Calculated properties

Task: estimate the TASK on r2SCAN geometries result for BP (F-43m) with C on 1.56% of the B sites (6.7×10²⁰ cm⁻³) (periodic array of neutral dopants, at the undoped r2SCAN lattice, no spin-orbit coupling) (remark: not checked against measurements; the Fermi level is uncertain).
Answer: Fermi level position above the CBM 0.151 eV

Task: estimate the transition-state theory on rev-vdW-DF2 with r2SCAN+rVV10's prefactor result for a lone Pd ad-atom directly on ZrN(100), with no layer in between (remark: the same calculation in r2SCAN+rVV10 missed its lab check on barriers; the program warned about an electronic state).
Answer: per-path rate constant for hopping in the lowest-barrier direction at 25 °C 2.7e+09 s⁻¹, per-path rate constant for hopping in the lowest-barrier direction at 100 °C 8.8e+09 s⁻¹ and per-path rate constant for hopping in the lowest-barrier direction at 250 °C 3.4e+10 s⁻¹

Q: What does r2SCAN+rVV10 give for vacancy-compensated Sr-doped Pca2₁ Hf0.5Zr0.5O2, Sr on 3.12% of cation sites and vacancies on 1.56% of O sites ((001) film at -1% biaxial strain, one quasi-random Zr16Hf15SrO63 cell, uniform polarization reversal with the polar and spacer layers swapping roles) (remark: not checked against measurements)?
A: The polarization switching barrier is 63.0 meV per formula unit, the energy difference between the reversed and initial states at fixed dopant positions is 24.4 meV per formula unit and the spontaneous polarization P_s (half the switched charge along c) is 52.3 μC/cm2.

Q: What does HSE06-D3(BJ)//r2SCAN+rVV10 give for the etch step (*Ge)(*GeH)2Ge• + HCl(g) → (*Ge)(*GeH)2GeCl + H(g) (the dangling bond taking Cl from HCl) on Ge(110):H with one H per top Ge (1.36 nm² cell) (remark: not checked against measurements)?
A: The ΔE_ads before reaction (negative if bound) is -0.26 eV and the energy of the separated products relative to the separated reactants is 0.67 eV.

Q: What does RPBE ΔSCF on r2SCAN+rVV10 geometries give for a surface Ti atom (bonded to 3 N, and to F of the adsorbate; 0.7 Å above the adsorbate-free surface's top heavy atom) beside adsorbed atomic F on TiN(111) with a complete NH monolayer at the would-be N positions (coverage 1.08 per nm²) (remark: its lab check passed, but had no case like this; an idealized termination; a bond of the surface opens)?
A: The Ti 2p3/2 CLS relative to the substrate component is 0.98 eV.

Task: estimate the HSE06 on r2SCAN+rVV10 geometries result for ZrO2:Sn (Pca2₁, Sn on 6.25% of cation sites) ((001) film at 0% biaxial strain, one quasi-random Zr30Sn2O64 cell, uniform polarization reversal through the tetragonal structure).
Answer: calculated band gap E_g (at the transition state) 5.6 eV

Q: What does RPBE//r2SCAN+rVV10 give for the ligand transfer F* + SiCl4 → Cl* + SiFCl3, which hands Cl to a top Sc atom (originally bonded to 5 F) on ScF3(100) at its fivefold site (1.62 nm² cell) (remark: not checked against measurements)?
A: The ΔE_ads before reaction (negative if bound) is 0.23 eV, the energy of the separated products relative to the separated reactants is -0.14 eV, the reaction energy to the adsorbed products, referenced to the separated reactants, excluding desorption is 0.42 eV and the ΔE_des of the gaseous product is -0.56 eV.

Task: estimate the r²SCAN result for a free-standing 1.39 nm thick (111) film of TiAl (P4/mmm) (indices of the four-atom cell, 6 atomic layers, 300 K, current along [11-2]) (remark: not checked against measurements; a lower magnetic state may have been missed; magnetic here, unlike the bulk, perhaps spuriously).
Answer: width-normalised ballistic conductance for a chemical potential shift of -0.2 eV 8.39 G₀/nm, width-normalised ballistic conductance for a chemical potential shift of -0.1 eV 8.17 G₀/nm, width-normalised ballistic conductance for a chemical potential shift of +0.1 eV 8.67 G₀/nm and width-normalised ballistic conductance for a chemical potential shift of +0.2 eV 8.37 G₀/nm

Q: What does harmonic transition-state theory on r2SCAN+rVV10//rev-vdW-DF2 give for the reaction SiH3Cl* → SiH2Cl* + H* on Ni-terminated δ-Ni2Si(100) (axes b < a < c) precovered with 5.7 CO per nm² (1.05 nm² cell) (remark: the same calculation in rev-vdW-DF2 missed its lab check on clean surfaces' barriers; the layer rearranges into a higher form than its reference, and a lower one may exist)?
A: The log10 of the reverse rate coefficient in s⁻¹ per surface site at 300 °C, for unit coverages of the reacting species is 12.2 and the log10 of the reactive uptake coefficient at 300 °C, excluding site blocking by the layer is 0.0.

Q: What does rev-vdW-DF2 give for the reaction 5 MoH2Cp2(g) + 6 SiH3Cl(g) → Mo5Si3(s) + 10 CpH(g) + 3 SiCl2(g) + 9 H2(g) (remark: this method missed its lab check, putting depositions too far uphill)?
A: The electronic energy of reaction is 1.33 eV, the Gibbs free energy change at 200 °C for gaseous reactants and products each at 1 bar is -6.30 eV, the Gibbs free energy change at 300 °C for gaseous reactants and products each at 1 bar is -7.88 eV and the Gibbs free energy change at 400 °C for gaseous reactants and products each at 1 bar is -9.43 eV.

Q: What does r²SCAN give for P substituting for Sc at the coincidence interface of Al3Sc(111) with Ta-terminated WC-type TaN(0001) (one solute atom per 0.87 nm², matched at 1:4 surface cells, rotated by 0°, TaN strained by -1.6% and -1.6%) (remark: not checked against measurements; an idealized interface, with no sites tried inside the TaN; the host has moments that may be an artifact; the conductor would break within itself first)?
A: The substitutional-solute segregation energy to the Al3Sc fracture surface from bulk Al3Sc (negative for favorable segregation) is -1.14 eV.

Task: estimate the HSE06 on r2SCAN geometries result for an O atom (bonded to 1 In and 2 Ga at 1.82 to 2.13 Å) (the highest in coupling of 3 such) in In-Ga-O in the amorphous phase (In:Ga at. ratio 1:5) (defect-free, quenched sample 8) (remark: such values missed their lab check; a learned potential made the glass).
Answer: nuclear quadrupole coupling constant C_Q of ¹⁷O 6.66 MHz

Task: estimate the rev-vdW-DF2 on r2SCAN+rVV10 geometries result for the reaction Ti-O + NH3 → Ti-NH2 + H-O of one molecule with one Ti-O bond in glassy TiSi2O6 (at one 1.79 Å bond picked as typical, with the attacked Ti bonded to 4 O, and the leaving O to 1 Si and 1 Ti at an angle of 129° to the bond) (remark: the same calculation in r2SCAN+rVV10 missed its lab check on reaction energies; a learned potential made the glass; other bonds change too; the search is unsure in glasses with a metal; the attacked bond doesn't fully break).
Answer: ΔE_r with respect to the isolated gas molecule and the empty glass host (exothermic if < 0) 0.54 eV

Q: What does PBEsol ΔSCF on r2SCAN geometries give for the O–Ca complex (ON–CaAl) in AlN (charge 0, atom: O with 3 Al at 1.86 to 1.88 Å and 1 Ca at 2.21 Å, part of the defect) (remark: such values missed their lab check)?
A: The ΔE_B(O 1s) relative to O_N (q = +1) is -1.02 eV.

Q: What does HSE06 give for substitutional Ga on the Si site (GaSi) in beta-SiC (3C polytype, charge 0, spin 1/2, about C3v symmetry, nucleus: C with 3 Si at 1.85 to 1.87 Å and 1 Ga at 1.98 Å, 3.29 Å from the atom with the most spin, mean of 3 alike)?
A: The smallest-magnitude principal value of the ¹³C hyperfine tensor is -2.77 MHz, the ¹³C hyperfine principal value A_2 (intermediate in magnitude) is -2.88 MHz, the principal ¹³C hyperfine coupling constant of largest magnitude is 13.9 MHz and the core spin-polarisation contribution to the ¹³C Fermi contact term is -6.22 MHz.

Q: What does RPBE//rev-vdW-DF2 give for H2* → 2 H* on the (110) facet of Al3Ti, Al-terminated and precovered with 8.6 I per nm² (1.4 nm² cell) (remark: the surface itself rearranges; the layer rearranges into a lower form than its reference; the layer has a lower arrangement that the search missed; counts from the reactant's rearranged layer; the top may be too high, as its layer is in a higher form than the reactant's; the search may have missed a lower arrangement of the layer; may include a further rebuilding of the surface; a lower path may have been missed; DFT didn't follow the whole path)?
A: The energy barrier for the surface reaction from the adsorbed initial state is 1.66 eV.